Calculated properties

Within DFT-LDA, hexagonal N (space group P63/mmc) ((0001) plane strained biaxially by -1%) is found to have a direction-averaged hole mass mh (harmonic mean) of 2.637 m_0, an energy relative to the unstrained structure of 0.384 meV per atom and an average in-plane stress (tensile positive) of -0.077 GPa. Within HSE, orthorhombic Mg2CdHg2Te5 (space group C222) is found to have an enthalpy of formation of -0.64 eV/atom. Within r2SCAN0, orthorhombic Cd3Be2Se5 (space group Imm2) is found to have a theoretical smallest direct gap of 3.101 eV. Within GGA-PBEsol, ScRhGa (space group Pnma) is found to have a density of states N(E) averaged over approximately EF ± 0.4 eV of 0.640 states/eV per atom, a Hill shear modulus of 33.66 GPa, an E_VRH of 93.07 GPa, a Poisson's ratio (Voigt–Reuss–Hill average) of 0.383, a polycrystalline P-wave velocity of 4.939 km s⁻¹ and a S-wave velocity of the polycrystalline material of 2.154 km s⁻¹. Mg2HgMnTe4 (space group P3m1) was studied in LDA (VWN) (remark: not the ground state; doubtful: the gap is so narrow that the bands may be inverted), where its average electron effective mass equals 0.06 m_0. monoclinic Pb2SnCdTe4 (space group C2/m) was studied in GGA-PBEsol, where its D_calc equals 7.698 g cm⁻³, its mean nearest-neighbour distance equals 3.090 angstrom, its unit-cell edge length a equals 14.80 angstrom, its lattice parameter b equals 4.460 angstrom, its c-axis lattice parameter equals 7.655 angstrom and its lattice angle β of the conventional cell equals 99.29 °. orthorhombic PbAg2SnS4 (space group I222) (cell parameters taken from CaAg2SnS4) was studied in DFT-LDA, where its theoretical smallest direct gap equals 0.948 eV. Within GGA-PBEsol, MnPd2In (space group Fm-3m) (+1% biaxial strain in the (001) plane) is found to have a density of states N(E) averaged over approximately EF ± 0.2 eV of 0.484 states/eV per atom, a ⟨vF⟩ of 6.836 10⁵ m/s, a spin polarization ratio near the Fermi energy of -23.29 %, a maximum spin magnetic moment on a single atom of 3.865 μB, a magnetocrystalline anisotropy energy (positive for an easy axis) of 0.015 meV per atom and a MCA energy density (+ easy axis, − easy plane) of 0.157 MJ/m³. Measurements on unstrained MnPd2In (cubic, Fm-3m) find an ordered moment of 4.3 μB (for Mn, 4.2 K).